Relaxed structures from a DFT study of the recoil ejection of Cl from the surface of initially bare monoclinic HfO2(-111), then modified (added HCl: 0.8 per nm²)

They can include metastable forms, forms that only their symmetry keeps from distorting, and reference structures, such as a clean host or a free molecule. Many lattices were held, and may come from another functional. Learned potentials proposed many of the starting structures, and made any amorphous part.

A slab (1 Cl, 1 H, 36 Hf and 72 O atoms), relaxed in r2SCAN with the first 36 atoms held:
110
Lattice="11.8704 0 0 -4.9449 11.0328 0 0 0 23.7" pbc="T T F"
O 7.925 3.174 2
O 2.319 6.852 2
O -3.286 10.529 2
O 10.59 0.415 2.448
O 4.985 4.093 2.448
O -0.62 7.771 2.448
O 4.385 0.5 2.553
O -1.22 4.177 2.553
O 5.045 7.855 2.553
O 8.164 0.628 2.949
Hf 9.442 2.306 2.904
O 2.559 4.306 2.949
Hf 3.837 5.984 2.904
O -3.046 7.983 2.949
Hf -1.768 9.662 2.904
O 1.771 1.988 3.135
O 8.036 5.665 3.135
O 2.431 9.343 3.135
Hf 3.791 2.556 3.16
Hf -1.815 6.234 3.16
Hf 4.451 9.911 3.16
Hf 6.25 0.095 3.445
Hf 0.579 0.316 3.425
Hf 0.645 3.773 3.445
Hf 6.844 3.994 3.425
Hf 6.91 7.45 3.445
Hf 1.239 7.671 3.425
O 5.826 2.099 3.943
O 0.221 5.776 3.943
O 6.486 9.454 3.943
O -0.571 2.208 4.154
O 5.695 5.886 4.154
O 0.089 9.564 4.154
O 8.513 3.061 4.492
O 2.908 6.738 4.492
O -2.697 10.416 4.492
O 3.742 2.906 5.115
O -1.867 6.568 5.123
O 4.394 10.255 5.128
O 6.641 0.176 5.49
O 1.028 3.863 5.489
O 7.298 7.528 5.491
O 0.226 0.27 5.728
O 6.493 3.948 5.728
O 0.89 7.625 5.72
Hf 5.502 2.021 6.03
Hf -0.122 5.699 6.023
Hf 6.14 9.39 6.018
O 4.22 0.428 6.17
O -1.391 4.107 6.201
O 4.877 7.785 6.185
Hf -0.288 2.251 6.279
Hf 5.971 5.921 6.271
Hf 0.375 9.602 6.261
Hf 8.535 3.5 6.487
Hf 2.934 7.228 6.479
Hf -2.664 10.906 6.489
O 9.652 1.671 6.564
O 4.048 5.353 6.589
O -1.565 9.032 6.563
Hf 2.768 3.754 6.715
Hf -2.827 7.454 6.716
Hf 8.36 0.099 6.76
O 1.762 1.848 7.026
O 8.044 5.501 7.041
O 2.424 9.2 7.038
O 7.232 1.924 7.263
O 1.622 5.613 7.26
O -3.985 9.281 7.254
O 4.461 2.837 7.592
O -1.078 6.582 7.615
O 5.17 10.239 7.624
O -0.233 2.757 8.282
O 6.06 6.466 8.279
O 0.401 10.099 8.261
O 8.841 3.58 8.62
O 3.26 7.247 8.586
O -2.37 10.92 8.59
O 8.015 0.034 8.846
O 2.453 3.708 8.816
O -3.174 7.356 8.796
Hf 7.779 5.39 9.194
Hf 1.415 1.79 9.33
O 6.409 3.878 9.289
Hf 2.007 5.69 9.305
Hf 2.061 9.191 9.334
Hf -3.585 9.351 9.301
Hf 7.642 2.048 9.451
Hf 4.477 3.231 9.536
O 0.257 0.091 9.607
Hf -1.107 6.927 9.575
O 0.912 7.492 9.582
Hf 5.163 10.576 9.578
O 5.691 1.522 9.788
O 0.124 5.174 9.845
Hf 5.007 7.188 9.774
Hf -0.53 10.869 9.835
Hf -1.176 3.457 9.898
O 6.391 8.778 9.852
O 9.668 1.516 10.017
O 3.898 5.342 10.211
O -2.296 5.407 10.23
O -1.722 8.961 10.183
O 3.272 1.687 10.275
O 3.94 9.023 10.268
O 0.982 9.998 10.746
O 0.367 2.612 10.764
O 6.611 6.219 10.816
H 6.537 5.579 11.538
Cl 7.946 3.14 11.722
